MACE-MPA-0 (machine-learned potential) gives In2MnMgF6 [Fm-3m] a polycrystalline shear modulus in the Voigt-Reuss-Hill approximation of 27.47 GPa, a Young's modulus (Voigt–Reuss–Hill average) of 72.10 GPa, a C11 of 104.2 GPa, a C12 of 43.89 GPa, a C44 of 25.82 GPa and a νH of 0.312.
PBEsol predicts that silver aluminum selenide (AgAlSe₂) [R-3m] has a polycrystalline shear modulus in the Voigt-Reuss-Hill approximation of 14.89 GPa, a Young's modulus (Voigt–Reuss–Hill average) of 41.35 GPa, a C11 of 88.50 GPa, a C12 of 28.95 GPa and a C13 of 34.43 GPa.
PET-OMat-S (machine-learned potential) gives ordered TiTa₀.₅Nb₀.₅C₂ [P2/m] a polycrystalline shear modulus in the Voigt-Reuss-Hill approximation of 177.1 GPa, a Young's modulus (Voigt–Reuss–Hill average) of 436.0 GPa, a νH of 0.231, a polycrystalline longitudinal elastic wave velocity vl of 7.936 km s⁻¹, a S-wave velocity of the polycrystalline material of 4.692 km s⁻¹ and an elastic Debye temperature θD of 700.6 K.
PBEsol gives In6P3BiSb2 [P3m1] a polycrystalline shear modulus in the Voigt-Reuss-Hill approximation of 21.34 GPa, a Young's modulus (Voigt–Reuss–Hill average) of 55.97 GPa, a C11 of 81.04 GPa, a C12 of 35.53 GPa, a C13 of 29.81 GPa and a C33 of 92.38 GPa.
MACE-MPA-0 (machine-learned potential) gives LiInMn₂Sn₂ [Imma] a polycrystalline shear modulus in the Voigt-Reuss-Hill approximation of 14.11 GPa, a Young's modulus (Voigt–Reuss–Hill average) of 37.96 GPa, a max. Γ phonon freq. (computed cell) of 314.1 cm^-1, a νH of 0.345, a polycrystalline longitudinal elastic wave velocity vl of 3.086 km s⁻¹ and a S-wave velocity of the polycrystalline material of 1.500 km s⁻¹.
PBEsol gives InGe₂NbO₈ [I-4m2] a polycrystalline shear modulus in the Voigt-Reuss-Hill approximation of 77.38 GPa, a Young's modulus (Voigt–Reuss–Hill average) of 206.2 GPa, a C11 of 342.1 GPa, a C12 of 89.89 GPa and a C13 of 143.5 GPa.
PET-OMAD-S (machine-learned potential) predicts that hafnium monoboride (HfB) [Cmcm] has a polycrystalline shear modulus in the Voigt-Reuss-Hill approximation of 133.6 GPa, a Young's modulus (Voigt–Reuss–Hill average) of 319.6 GPa, a νH of 0.196, a polycrystalline longitudinal elastic wave velocity vl of 5.347 km s⁻¹, a S-wave velocity of the polycrystalline material of 3.288 km s⁻¹ and an elastic Debye temperature θD of 462.8 K.
PET-OMAD-S (machine-learned potential) predicts that CdInSbSe [R3m] has a polycrystalline shear modulus in the Voigt-Reuss-Hill approximation of 19.15 GPa, a Young's modulus (Voigt–Reuss–Hill average) of 50.14 GPa, a C11 of 74.33 GPa, a C12 of 31.21 GPa, a C13 of 26.22 GPa and a C33 of 78.01 GPa.
rVV10 predicts that Mo₂TiSe₆ [C2/m] has a polycrystalline shear modulus in the Voigt-Reuss-Hill approximation of 22.81 GPa, a Young's modulus (Voigt–Reuss–Hill average) of 58.04 GPa and a νH of 0.272.
SG4 predicts that K₂GaF₅ [P4/mmm] has a polycrystalline shear modulus in the Voigt-Reuss-Hill approximation of 10.93 GPa, a Young's modulus (Voigt–Reuss–Hill average) of 28.46 GPa, a C11 of 40.54 GPa, a C12 of 4.59 GPa and a C13 of 11.36 GPa.
PET-OMat-S (machine-learned potential) gives Ag₂LaInSi [I4mm] a polycrystalline shear modulus in the Voigt-Reuss-Hill approximation of 33.39 GPa, a Young's modulus (Voigt–Reuss–Hill average) of 86.99 GPa, a C11 of 111.3 GPa, a C12 of 51.36 GPa, a C13 of 60.81 GPa and a C33 of 93.49 GPa.
PBEsol gives cadmium oxide (CdO) [Cmc2₁] a polycrystalline shear modulus in the Voigt-Reuss-Hill approximation of 16.16 GPa, a Young's modulus (Voigt–Reuss–Hill average) of 46.05 GPa, a max. Γ phonon freq. (computed cell) of 463.3 cm^-1, a νH of 0.425, a polycrystalline longitudinal elastic wave velocity vl of 4.351 km s⁻¹ and a S-wave velocity of the polycrystalline material of 1.571 km s⁻¹.